Simulation summary

SrPd2Al9 (space group I41/amd), (110) surface, ending in 2 Al over 2 Al and 2 Pd | r2SCAN meta-GGA | workfunction: 4.29 eV
tetragonal SnIn2Mg (100) (space group P4mm), InSn termination above MgIn | r2SCAN meta-GGA | workfunction: 4.09 eV
half-Heusler SnPtZr (110), SnPtZr termination above SnPtZr | r2SCAN meta-GGA | workfunction: 4.17 eV
Ni5O4(AsO4)2 (space group C2/m), (010) surface, ending in Ni2O4 over NiO4As2 | r2SCAN meta-GGA | workfunction: 4.84 eV
rhombohedral Hf4C3N (10-11) (space group R-3m), half a plane of N termination above Hf | r2SCAN meta-GGA | workfunction: 4.43 eV
hexagonal Rh2Mg5 (0001) (space group P63/mmc), Mg termination above 3 Mg | r2SCAN meta-GGA | workfunction: 3.39 eV
cubic In4Ni4Ca3 (211) (space group I-43m), CaNiIn termination above 2 Ni | r2SCAN meta-GGA | workfunction: 3.26 eV
orthorhombic Ga2In2IrCa (101) (space group Pmma), Ga termination above Ca | r2SCAN meta-GGA | workfunction: 3.96 eV
rhombohedral GaFe (10-11) (space group R-3m), Fe termination above 2 Ga | r2SCAN meta-GGA | workfunction: 4.43 eV
tetragonal In5CoY (100) (space group P4/mmm), YCoIn2 termination above 3 In | r2SCAN meta-GGA | workfunction: 4.02 eV
triclinic In3Ca8 (001) (space group P-1), half a plane of Ca termination above 3 Ca | r2SCAN meta-GGA | workfunction: 2.57 eV
tetragonal Ba2Sb (001) (space group I4/mmm), Ba termination above Sb | r2SCAN+rVV10 | workfunction: 1.64 eV
α-Pd3Mg (001), MgPd termination above 2 Pd | r2SCAN meta-GGA | workfunction: 4.26 eV
rhombohedral Cu3NiMg2 (0001) (space group R-3m), 3 Cu termination above Mg | r2SCAN meta-GGA | workfunction: 4.47 eV
L21 GaHfNi2 (111), Ni termination above Ga | r2SCAN meta-GGA | workfunction: 4.19 eV
hexagonal chromium disilicide (0001), CrSi2 termination above CrSi2 | r2SCAN meta-GGA | workfunction: 4.13 eV; vs observed: CrSi2 (C40, P6222): work function = 3.9 eV